rev-vdW-DF2 run on CpH adsorbed on Ni-terminated δ-Ni2Si(100) (axes b < a < c) (remark: this method missed its lab check on binding energies) finished: harmonic free energy of adsorption at 10 Pa (200 °C) = -0.77 eV, harmonic free energy of adsorption at 10 Pa (300 °C) = -0.50 eV, harmonic free energy of adsorption at 10 Pa (400 °C) = -0.22 eV
ωB97M-V//ωB97X-D3(BJ) run on dissociation of gaseous SiF3(OCH2CF3)⁺ into isomerized SiF2(OCH2CF3)⁺ and atomic F (remark: not checked against measurements) finished: dissociation energy at 0 K = 2.13 eV
transition-state theory on PBE0-D3(BJ) run on gas-phase reaction TeH(OMe) → Te + MeOH (remark: not checked against measurements; the products need a change of spin) finished: log10 of the high-pressure rate constant in s⁻¹ (200 °C) = -4.5, log10 of the high-pressure rate constant in s⁻¹ (300 °C) = -1.5, log10 of the high-pressure rate constant in s⁻¹ (400 °C) = 0.7
B2GP-PLYP-D3(BJ)//ωB97X-D3(BJ) run on the gas-phase dissociative electron attachment e⁻ + MgClBr → MgBr + Cl⁻ (remark: not checked against measurements) finished: thermochemical threshold energy at 0 K = 1.11 eV
PBEsol ΔSCF on r²SCAN+rVV10 geometries run on bare RuAl(110), C atom (bonded to 3 H and Al, and to Ru of the surface) of intact adsorbed AlMe2Cl, coverage 1.00 per nm² (remark: not checked against measurements; at best metastable, as a reacted form is lower) finished: core-level C 1s binding-energy shift (relative to C bonded to 3 H and Al in gaseous AlMe2Cl, after adding the adsorbate-free surface's work function) = -1.34 eV
ωB97M-V//ωB97X-D3(BJ) run on the gas-phase dissociative ionization e⁻ + Co(CO) → Co + CO⁺ + 2 e⁻ (remark: not checked against measurements; spin-contaminated) finished: thermochemical threshold energy at 0 K = 15.21 eV
ωB97M(2)//PBE0-D3(BJ) run on gas-phase reaction TiMe4 + HF → TiMe3F + CH4 (remark: not checked against measurements; the reactants first form a complex; the barrier from the reactants' complex may be much higher) finished: activation enthalpy at 298 K (one step, from separated reactants) = -8.8 kJ/mol
r2SCAN run on Ti at the Σ3 (112)[1-10] symmetric tilt grain boundary in fcc Cu, one solute atom per 0.63 nm² (remark: only its sign was checked against measurements) finished: Rice-Wang change in the work of separation per solute atom (negative if embrittling) (solute left where the cleavage finds it) = 0.32 eV, change in the work of separation per area (solute left where the cleavage finds it) = 0.08 J/m²
LC-ωPBE-D3(BJ)/SMD//B3LYP-D4 run on H3O⁺-promoted hydrolysis of the Si–N bond of the Si3N4 model cluster Si(NH2)2F-NH2 in water, associative attack at 1 molar etchant, with 3 more water molecules included explicitly (remark: this method missed its lab check; in ωB97M-V/SMD it lies below a neighboring minimum, so is no barrier from that side) finished: Gibbs energy of the second transition state relative to the separated reactants (H transfer, 25 °C) = -19.5 kJ/mol, Gibbs energy of the third transition state relative to the separated reactants (2 H transfers, 25 °C) = -25.4 kJ/mol
ωB97X-D3(BJ) run on gas-phase ligand exchange Al(CH3CH(CH3)O)(CH3)2 + Si2H6 → AlH(CH3CH(CH3)O)(CH3) + CH3SiH2SiH3 finished: Al-H distance (new bond in the first product) = 1.59 Å, Al-H Mayer bond order (new bond in the first product) = 0.96, Hirshfeld charge on the Al in the first product = 0.58 e, Si-C distance (new bond in the second product) = 1.88 Å, Si-C Mayer bond order (new bond in the second product) = 1.11, Hirshfeld charge on the Si at the reaction site in the second product = 0.23 e
scalar-relativistic MP2 run on an isolated pair of neutral Al and Mo atoms, lowest electronic state found, relative to the separate atoms (remark: not checked against measurements) finished: interaction energy (1.3 Å apart) = 27.68 eV, interaction energy (1.4 Å apart) = 17.59 eV, interaction energy (1.5 Å apart) = 11.17 eV, interaction energy (1.6 Å apart) = 7.117 eV, interaction energy (1.8 Å apart) = 2.969 eV, interaction energy (2 Å apart) = 0.885 eV
HSE06-D3(BJ) on r²SCAN+rVV10 geometries run on bilayer of MoSSe (S-Mo-Se from the bottom) on MoSe2 midway between AbA BcB and AbA CaC stacking, stacking order: bottom → top, anions: uppercase, in-plane lattices: strained to match (remark: not checked against measurements; sensitive to the layer spacing, which this method didn't relax) finished: energy relative to AbA BcB stacking = 31.93 meV per unit cell
rev-vdW-DF2 run on MoOI* on the Si-terminated hexagonal MoSi2(10-11) surface finished: zero-point energy change on adsorption = 0.05 eV, net Bader charge on the adsorbate = -1.12 e, work function change on adsorption (one adsorbate per 1.07 nm²) = -0.20 eV, highest harmonic wavenumber of the adsorbate = 607 cm-1
r²SCAN+rVV10//rev-vdW-DF2 run on fragmentation Ta(NH2)Cl3(a) → TaCl3(a) + NH2(a) on (10-11)-oriented ε-TaN with nitrogen termination (remark: this method puts whole depositions too far uphill) finished: reaction energy (each species adsorbed separately) = -0.47 eV
HSE06 run on rock-salt magnesium monoxide, diffusion of the Al_{Mg}-Va_{Mg} complex, path: the lowest for long-range travel, charge -1 (remark: a rival form or path lies close; not checked against measurements) finished: migration volume (positive if pressure raises the barrier) = 6.3 Å³, slope of the migration barrier with tensile biaxial strain in the (001) plane (minimum over orientations) = -102 meV/%, slope of the migration barrier with tensile biaxial strain in the (001) plane (maximum over orientations) = -84 meV/%, slope of the migration barrier with tensile strain under uniaxial stress along [110] (minimum over orientations) = -103 meV/%, slope of the migration barrier with tensile strain under uniaxial stress along [110] (maximum over orientations) = 6 meV/%
r²SCAN+rVV10 run on free-standing wz-GaN(0001) (bulk space group P6_3mc, thickness of 4 cation layers), 2×2 lateral cell of 35 Å², positive face decorated with OH⁻ and negative face with H⁺, 3 per face per cell (remark: not checked against measurements; rough, as the bare film leaves this phase) finished: energy change from the bare film (per pair of charges put on the faces, taking up H2O, negative if favorable) = -3.458 eV
r²SCAN+rVV10//rev-vdW-DF2 run on reaction Ti(N(CH3)2)2(NH3)* → Ti(N(CH3)2)2* + NH3* on N/Ti-terminated TiN(100) (remark: the same calculation in rev-vdW-DF2 missed its lab check) finished: activation barrier from the adsorbed reactant = 0.52 eV
r²SCAN+rVV10 run on cristobalite-like germanium(IV) selenide (No. 122), gallium on the germanium site (Ga_{Ge}) finished: Bader charge of the Ga atom (defect charge +1) = 1.03 e, Bader charge of the Ga atom (defect charge -1) = 1.06 e
ωB97X-D3(BJ) run on gaseous ZrCpH3, name: (cyclopentadienyl)trihydridozirconium finished: Hirshfeld charge on the Zr atom = 0.53 e, Hirshfeld charge on the cyclopentadienyl ligand = 0.06 e, Hirshfeld charge on each lone H on the central Zr = -0.20 e
r2SCAN run on Zn atom inserted into amorphous Al2SiO5, defect charge +1, energetically preferred site of each cell, arithmetic mean over cells (remark: this method missed its lab check; a learned potential made the glass) finished: distance from Zn to its nearest atom = 2.01 Å
r2SCAN run on monoclinic hafnium(IV) oxide, tin on the hafnium site neighboring fluorine on the oxygen site (Sn_{Hf}–F_{O}), charge state +1, at the O site coordinated by 3 Hf at 2.04–2.14 Å (remark: such values missed their lab check) finished: initial-state O 1s binding-energy shift from the perfect crystal (one atom 3.2 Å from the defect's centre, the higher in value of 2 sorts there) = 0.48 eV, initial-state O 1s binding-energy shift from the perfect crystal (mean over 2 atoms 3.6 Å from the defect's centre) = 0.23 eV, initial-state O 1s binding-energy shift from the perfect crystal (one atom 3.7 Å from the defect's centre) = 0.21 eV, initial-state O 1s binding-energy shift from the perfect crystal (one atom 3.8 Å from the defect's centre) = 0.24 eV, initial-state O 1s binding-energy shift from the perfect crystal (one atom 4.1 Å from the defect's centre) = 0.37 eV, initial-state O 1s binding-energy shift from the perfect crystal (one atom 4.8 Å from the defect's centre) = 0.39 eV
HSE06-D3(BJ)//r²SCAN+rVV10 run on OH-terminated wz-CoO(0001), 5.7 bridge-bonded OH per nm², a model for cobalt's native oxide, MoO2Cl2 adsorbed on a full inhibitor layer of acetic acid (bound by AcOH + OH* → C2H3O2* + H2O; 5.7 per nm²), less one molecule per cell,, lateral cell area: 1.40 nm² (remark: not checked against measurements; includes a rearrangement of the surface) finished: molecular adsorption energy (negative if bound) = -1.77 eV
ωB97M-V//ωB97X-D3(BJ) run on gaseous NiHF⁻, anion of: fluorohydridonickel finished: ground-state spin multiplicity = 2
r²SCAN ΔSCF on r²SCAN+rVV10 geometries run on dried amorphous SiO2, with strained, exposed Si and 1.4 free OH per nm², C atom (in C2H3O2; bonded to 2 O and C) of reacted acetic acid (split into C2H3O2 (on Si) and H (on O)), coverage 0.69 per nm² (remark: its lab check passed, but had no case like this; one small patch, and a learned potential made the glass; the surface is metastable, as it has a lower form; other products may be lower; less sure, as electrons probably drifted into a level that the hole pulls down) finished: core-level C 1s binding energy (from the vacuum level of the adsorbate-free surface, calibrated to one measured line) = 295.20 eV
HSE06 on r²SCAN+rVV10 geometries run on free-standing (010) slab of polar orthorhombic (Pca21) Hf0.5Zr0.5O2 with 8 cation layers, polar axis c, Hf and Zr in alternate planes, in-plane lattice relaxed, with areas as cut, bare (remark: this method missed its lab check; the k-mesh can miss a band edge) finished: ionisation energy (from the bulk band edge, mean of both faces) = 8.49 eV
r²SCAN+rVV10 with HSE06 band edges run on AlSb (F-43m), interstitial C (remark: a lower state may be missing) finished: highest stable charge = 1 e, lowest stable charge = -2 e
HSE06//r²SCAN+rVV10 run on hydroxylated wurtzite-structure ZnO(0001) with 5.6 bridging OH per nm², following replacement of 1.8 OH per nm² with Cl, reaction OH(surface) + HCl(g) → Cl(surface) + H2O(g), lateral cell area of 1.08 nm² (remark: not checked against measurements; a rebuilt layer, which a real surface needn't reach; the polar slab has an unscreened field) finished: mean reaction energy (from zero up to this coverage) = -1.18 eV, mean reaction energy (from 0.9 per nm² up to this coverage) = -1.13 eV
RPBE//rev-vdW-DF2 run on decomposition of surface-bound CH3CH to surface-bound CH3 and CH on aluminum-terminated Al3Ti(110) (remark: not checked against measurements) finished: reaction energy (each species adsorbed separately) = 0.17 eV
r2SCAN run on Σ5 (210)[001] symmetric tilt grain boundary in rock-salt HfN (remark: not checked against measurements) finished: work of separation = 2.78 J/m²
PBE0-D3(BJ)//ωB97X-D3(BJ) run on removal of one fluorine atom from an isolated SbFBr molecule to leave SbBr (remark: not checked against measurements) finished: bond dissociation energy at 0 K = 4.21 eV
ωB97M-V//ωB97X-D3(BJ) run on gas-phase ion-pair formation e⁻ + GaCl(NMe2) → GaCl⁻ + NMe2⁺ + e⁻ (remark: not checked against measurements; a ground state's spin is unsure; the ion is taken intact, though it has a lower isomer) finished: thermochemical threshold energy at 0 K = 9.40 eV
rev-vdW-DF2 run on single P dopant replacing a host atom 3.9 Å under the Pd(100) surface finished: height of P above the clean surface's top atoms = -3.34 Å, displacement of P from the lattice site = 0.55 Å, distance from P to the nearest Pd = 2.39 Å, Bader charge of P = 0.20 e, largest displacement of a host atom = 0.10 Å